compound  symmetry  method  result
Al6Mg5O14  C2/m  HSE06  calculated least direct gap 6.62 eV
Lu2W3O12  Pba2  r2SCANh  calculated least direct gap 5.58 eV; density 6.62 g/cm³; energy above competing phases 18 meV/atom
CuAu-ordered Ga0.5Al0.5N  -  HSE06  calculated least direct gap 4.17 eV
GaAl(H2S)BrCl5·H2O  P1  r²SCAN  calculated least direct gap 4.68 eV
MgYSi2O5N  C2  HSE06  calculated least direct gap 6.52 eV; calculated band gap with spin-orbit coupling 6.48 eV
K2TaNbO6  R3m  HSE06  calculated least direct gap 3.73 eV; density 5.81 g/cm³; energy above competing phases 4 meV/atom
Hf3YKCN4  R3m  HSE06  calculated least direct gap 1.45 eV
AgAlGeTe4  I-4  HSE06+D3  calculated least direct gap 1.88 eV; density 5.81 g/cm³; energy above competing phases 2 meV/atom